1. a-HfO2 dosed with 7.5 HBr per nm², starting from the bare surface, recoil ejection of Br from the surface, kick along the outward normal to the Br atom, which has no covalent bonds to the surface and lies 2.23 Å below the highest atom, 1.19 nm² cell at 0 K: PBEsol on r2SCAN geometries (remark: not checked against measurements; it's an ion on the surface but leaves neutral, so this includes moving an electron; a learned potential made the glass) energy to remove a neutral Br atom to infinity without relaxation 5.03 eV
2. Si(110), with one H on each top Si atom, then modified (added HF: 3.2 per nm²), recoil ejection of H from the surface, kick along the outward normal to the H atom, which has 1 H-Si bond to the surface and lies 0.03 Å below the highest atom, 1.25 nm² cell at 0 K: r2SCAN+rVV10 on r2SCAN geometries (remark: the same calculation in r2SCAN missed its lab check on differences between elements' cohesive energies) energy to remove a neutral H atom to infinity without relaxation 3.87 eV
3. initially bare Cu(111), then modified (added O: 6.1 per nm²), recoil ejection of Cu from the surface, kick along the outward normal to the Cu atom, which has 9 Cu-Cu and 1 Cu-O bonds to the surface and lies 1.13 Å below the highest atom, 0.66 nm² cell at 0 K: PBEsol on r2SCAN geometries (remark: the same calculation in r2SCAN missed its lab check on differences between elements' cohesive energies) energy to remove a neutral Cu atom to infinity without relaxation 5.35 eV
4. clean Al(111) surface after addition of 7.3 F/nm², recoil ejection of AlF from the surface, whole AlF group kicked along the outward surface normal, 3 Al–F bonds to the surface, group's Al atom 1.58 Å below the topmost atom, 0.83 nm² cell, 0 K: r²SCAN (remark: this method missed its lab check on differences between elements' cohesive energies) energy cost of removing a neutral AlF group with both fragment and surface held rigid 6.84 eV
5. clean Mo(110) surface after addition of 4.8 F/nm², recoil ejection of F from the surface, outermost F atom with 3 F-Mo bonds to the surface, recoil along the outward surface normal, 0.84 nm² cell, 0 K: PBEsol on r2SCAN geometries (remark: the same calculation in r2SCAN missed its lab check on differences between elements' cohesive energies) energy to remove a neutral F atom to infinity without relaxation 5.59 eV